Simulation summary

r²SCAN+SOC predicts that Fe5As (Cmmm) has a DOS within ~0.2 eV of EF of 0.501 states/eV per atom, a highest spin magnetic moment among all atomic sites of 2.687 Bohr magnetons and a largest absolute orbital contribution to an atom's magnetic moment of 0.053 Bohr magnetons.
HSEsol gives tetragonal Rh₄Ni intermetallic (I4/m) a DOS within ~0.2 eV of EF of 1.043 states/eV per atom.
DFT (PBEsol) predicts that the (100) surface of tetragonal Sc₂Ti₂Ge₂N (I4/mmm) (film 8.0 angstroms in thickness) has a DOS within ~0.2 eV of EF of 0.946 states/eV per atom.
DFT (LDA) predicts that the (111) surface of cubic Ni₆In₂N (nickel indium nitride) (Fm3̄m) (film 8.7 angstroms in thickness) has a DOS within ~0.2 eV of EF of 0.762 states/eV per atom.
hybrid DFT (HSE06) predicts that the (110) surface of tetragonal Sc₂NiIn intermetallic (P4/mmm) (film 6.7 angstroms in thickness) (remark: doubtful) has a DOS within ~0.2 eV of EF of 0.521 states/eV per atom.
BLYP gives a (112̄0)-oriented film of YPd₂Sb (yttrium palladium antimonide) (~11 Å thick, indexed on the ordered crystal's axes, outermost Pd replaced by Ag) a DOS within ~0.2 eV of EF of 0.478 states/eV per atom.
HISS predicts that the (112̄0) surface of trigonal Ru₂NiCu₅ intermetallic (P3m1) (film 3.9 angstroms in thickness) has a DOS within ~0.2 eV of EF of 0.273 states/eV per atom, a spin polarization around the Fermi energy of 27.80 % and a highest spin magnetic moment among all atomic sites of 1.853 Bohr magnetons.
DFT (LDA) predicts that the (10-11) surface of Fe5Al2 (R-3m) (10.2 Å film) has a DOS within ~0.2 eV of EF of 0.928 states/eV per atom, a spin polarization around the Fermi energy of -40.83 % and a highest spin magnetic moment among all atomic sites of 2.734 Bohr magnetons.
DFT (r2SCAN) predicts that MnNiSn (F-43m) has a DOS within ~0.2 eV of EF of 0.598 states/eV per atom, a Fermi velocity averaged over the Fermi surface of 5.722 10⁵ m/s, a spin polarization around the Fermi energy of -15.90 % and a highest spin magnetic moment among all atomic sites of 3.921 Bohr magnetons.
vdW-DF3-opt2 predicts that GeSeTe (Pmm2) has a DOS within ~0.2 eV of EF of 0.334 states/eV per atom and a Fermi velocity averaged over the Fermi surface of 5.167 10⁵ m/s.
DFT (r2SCAN) predicts that the (10-11) surface of SrCaSn6 (R-3m) (11.5 Å film) has a DOS within ~0.2 eV of EF of 0.367 states/eV per atom.
vdW-DF3-opt2 gives tetragonal HfTa₂Ge₂ (hafnium tantalum germanide) (P4/mbm) a DOS within ~0.2 eV of EF of 0.263 states/eV per atom.
DFT (r2SCAN) gives a (001)-oriented film of ScPdIn₂ intermetallic (~11 Å thick, indexed on the ordered crystal's axes, outermost In replaced by Mg) a DOS within ~0.2 eV of EF of 0.635 states/eV per atom.
DFT (PBEsol) predicts that the (100) surface of Zr5In (Cmmm) (4.4 Å film) has a DOS within ~0.2 eV of EF of 1.411 states/eV per atom.
hybrid DFT (HSE06) predicts that a (010)-oriented film of Fe₅Ni intermetallic (around 15 Å thick, {110} surface in the parent cubic setting, substitutional Ru on the outermost Fe sites) (remark: doubtful: the result may owe much to the strain of another method's geometry) has a DOS within ~0.2 eV of EF of 0.412 states/eV per atom, a spin polarization around the Fermi energy of -31.85 % and a highest spin magnetic moment among all atomic sites of 3.111 Bohr magnetons.
hybrid DFT (HSE06) predicts that the (112̄0) surface of hexagonal TaRuGe (tantalum ruthenium germanide) (P6̄m2) (film 6.4 angstroms in thickness) has a DOS within ~0.2 eV of EF of 0.528 states/eV per atom.
optB88-vdW gives a (112̄0)-oriented film of La₂Rh intermetallic (thickness ≈ 8 Å, Y substituted for the outermost La) a DOS within ~0.2 eV of EF of 1.089 states/eV per atom.
DFT (PBEsol) predicts that a (100)-oriented film of dicobalt nitride (slab thickness of about 8 Å) has a DOS within ~0.2 eV of EF of 1.081 states/eV per atom.
DFT (PBEsol) predicts that the (112̄0) surface of rhombohedral Mo₂CoNiSi₂ (molybdenum cobalt nickel silicide) (R3m) (film 7.7 angstroms in thickness) has a DOS within ~0.2 eV of EF of 0.940 states/eV per atom.
DFT (PBEsol) predicts that tetragonal BaLa₄ intermetallic (I4/mmm) has a DOS within ~0.2 eV of EF of 1.544 states/eV per atom, a G_Hill of 15.20 GPa, a Young's modulus E in the Hill approximation of 36.68 GPa, a single-crystal elastic constant C11 of 48.47 GPa, a single-crystal elastic constant C12 of 0.04 GPa and a single-crystal elastic constant C13 of 13.54 GPa.
SOGGA predicts that the (010) surface of monoclinic InAu₂SnBi intermetallic (C2/m) (film 8.9 angstroms in thickness) (remark: doubtful) has a DOS within ~0.2 eV of EF of 0.306 states/eV per atom.
DFT (PBEsol) gives the (110) surface of tetragonal Mo₃Cr₄ intermetallic (I4/mmm) (film 8.4 angstroms in thickness) a DOS within ~0.2 eV of EF of 0.991 states/eV per atom.
DFT (r2SCAN) gives the (110) surface of Mo5Ir4Ni (P4/mmm) (7.7 Å film) a DOS within ~0.2 eV of EF of 0.875 states/eV per atom.
hybrid DFT (HSE06) predicts that the (010) surface of CaNiAl (Pbcm) (11.2 Å film) has a DOS within ~0.2 eV of EF of 0.357 states/eV per atom.